We ran B2GP-PLYP-D3(BJ)//ωB97X-D3(BJ) on the gas-phase dissociative electron attachment e⁻ + Ba(OH)2 → Ba(OH)⁻ + OH (remark: not checked against measurements) and found that its thermodynamic energy threshold E$_{thr}$ at 0 K is 3.82 eV. We ran r2SCAN-D4//ωB97X-D3(BJ) on the gas-phase dissociative ionization e⁻ + BH(NEt2) → B(NEt2)⁺ + H + 2 e⁻ (remark: not checked against measurements) and found that its thermodynamic energy threshold E$_{thr}$ at 0 K is 10.78 eV. When the gas-phase dissociative ionization e⁻ + MeCpH → C6H7 (SMILES [CH2]C1=CC=CC1) + H⁺ + 2 e⁻ (parent molecule: 1-methylcyclopentadiene) is calculated with r2SCAN-D4//ωB97X-D3(BJ), the thermodynamic energy threshold E$_{thr}$ at 0 K is 16.78 eV. We ran CCSD(T)//ωB97X-D3(BJ) on the gas-phase EI fragmentation ScH$_2$(OH) + e⁻ → [ScH(OH)]⁺ + H + 2e⁻ (remark: not checked against measurements) and found that its thermodynamic energy threshold E$_{thr}$ at 0 K is 9.48 eV. We ran CCSD(T)//ωB97X-D3(BJ) on dissociative ionization of gaseous Mg(OH) to Mg + OH⁺ + 2 e⁻ by electron impact (remark: not checked against measurements) and found that its thermodynamic energy threshold E$_{thr}$ at 0 K is 16.04 eV. When electron-impact dissociative attachment of SiH$_2$BrI gas forming SiH$_2$I and Br⁻ is calculated with r2SCAN-D4//ωB97X-D3(BJ) (remark: not checked against measurements), the thermodynamic energy threshold E$_{thr}$ at 0 K is 0.45 eV. We ran CCSD(T)//ωB97X-D3(BJ) on the gas-phase dissociative electron attachment e⁻ + CrMe2 → CrMe + CH3⁻ (remark: not checked against measurements) and found that its thermodynamic energy threshold E$_{thr}$ at 0 K is 2.04 eV. When the gas-phase dissociative ionization e⁻ + CuCp(SMe2) → CuCp⁺ + Me2S + 2 e⁻ is calculated with r2SCAN-D4//ωB97X-D3(BJ) (remark: not checked against measurements), the thermodynamic energy threshold E$_{thr}$ at 0 K is 9.31 eV. When the gas-phase ion-pair formation e⁻ + GaCp → Ga⁺ + Cp⁻ + e⁻ is calculated with r2SCAN-D4//ωB97X-D3(BJ) (remark: not checked against measurements), the thermodynamic energy threshold E$_{thr}$ at 0 K is 8.06 eV. When the gas-phase dissociative ionization e⁻ + SH(OEt) → SH⁺ + OEt + 2 e⁻ is calculated with B2GP-PLYP-D3(BJ)//ωB97X-D3(BJ) (remark: not checked against measurements; a structure keeps a stray imaginary mode), the thermodynamic energy threshold E$_{thr}$ at 0 K is 12.76 eV. We ran ωB97M-V//ωB97X-D3(BJ) on the Al⁺ + Br⁻ ion-pair channel in gas-phase electron–AlBr collisions (remark: not checked against measurements) and found that its thermodynamic energy threshold E$_{thr}$ at 0 K is 6.96 eV. We ran r2SCAN-D4//ωB97X-D3(BJ) on the gas-phase dissociative ionization e⁻ + SeCl(NHMe) → SeCl⁺ + NHMe + 2 e⁻ (remark: not checked against measurements) and found that its thermodynamic energy threshold E$_{thr}$ at 0 K is 11.60 eV. We ran r2SCAN-D4//ωB97X-D3(BJ) on the gas-phase dissociative ionization e⁻ + Rh(EtCp) → Rh + EtCp⁺ + 2 e⁻ (remark: not checked against measurements; a ground state's spin is unsure; an atom's spin-orbit lowering may be too small) and found that its thermodynamic energy threshold E$_{thr}$ at 0 K is 10.81 eV. When the electron-induced dipolar dissociation of gaseous IrClBr into Br⁻ and IrCl⁺ is calculated with PBE0-D3(BJ)//ωB97X-D3(BJ) (remark: not checked against measurements), the thermodynamic energy threshold E$_{thr}$ at 0 K is 9.22 eV. We ran CCSD(T)//ωB97X-D3(BJ) on electron-impact dissociative attachment of IrH$_2$F$_2$ gas forming IrHF$_2$ and H⁻ (remark: not checked against measurements) and found that its thermodynamic energy threshold E$_{thr}$ at 0 K is 1.83 eV. We ran ωB97M-V//ωB97X-D3(BJ) on the gas-phase ion-pair formation e⁻ + Ge(OH)(hfac) → Ge(hfac)⁺ + OH⁻ + e⁻ (hfac: hexafluoroacetylacetonato) (remark: not checked against measurements) and found that its thermodynamic energy threshold E$_{thr}$ at 0 K is 9.17 eV. We ran CCSD(T)//ωB97X-D3(BJ) on the gas-phase ion-pair formation e⁻ + SiH2(iPr) → SiH2⁻ + iPr⁺ + e⁻ (remark: not checked against measurements) and found that its thermodynamic energy threshold E$_{thr}$ at 0 K is 8.78 eV. When the gas-phase dissociative ionization e⁻ + Zn(allyl)2 → Zn(allyl)⁺ + allyl + 2 e⁻ is calculated with r2SCAN-D4//ωB97X-D3(BJ) (remark: not checked against measurements), the thermodynamic energy threshold E$_{thr}$ at 0 K is 9.10 eV. When dissociative ionization of gaseous RhI$_4$ into RhI$_3$ + I⁺ + 2 e⁻ by electron impact is calculated with ωB97M-V//ωB97X-D3(BJ) (remark: not checked against measurements; includes a large, rough spin-orbit shift; a ground state's spin is unsure), the thermodynamic energy threshold E$_{thr}$ at 0 K is 11.40 eV. We ran B2GP-PLYP-D3(BJ)//ωB97X-D3(BJ) on the gas-phase dissociative ionization e⁻ + InMe2(CF3) → InMe2⁺ + CF3 + 2 e⁻ (remark: not checked against measurements) and found that its thermodynamic energy threshold E$_{thr}$ at 0 K is 8.53 eV. We ran r2SCAN-D4//ωB97X-D3(BJ) on electron-impact dissociative attachment of SnBrI$_2$ gas forming SnBrI and I⁻ (remark: not checked against measurements) and found that its thermodynamic energy threshold E$_{thr}$ at 0 K is -1.89 eV. When the gas-phase EI fragmentation IrO$_2$Cl + e⁻ → [IrOCl]⁺ + O + 2e⁻ is calculated with ωB97M-V//ωB97X-D3(BJ) (remark: not checked against measurements; unsure, as CCSD(T) disagrees), the thermodynamic energy threshold E$_{thr}$ at 0 K is 14.63 eV. When the gas-phase ion-pair formation e⁻ + SiH3CH2SiH2Me → SiH3CHSiH2CH3⁺ (rearranged) + H⁻ + e⁻ (parent molecule: 1,3-disilabutane) is calculated with CCSD(T)//ωB97X-D3(BJ) (remark: not checked against measurements), the thermodynamic energy threshold E$_{thr}$ at 0 K is 9.50 eV. We ran CCSD(T)//ωB97X-D3(BJ) on the gas-phase ion-pair formation e⁻ + AlF3(C2H4) → AlF2(C2H4)⁺ + F⁻ + e⁻ (remark: not checked against measurements) and found that its thermodynamic energy threshold E$_{thr}$ at 0 K is 10.36 eV.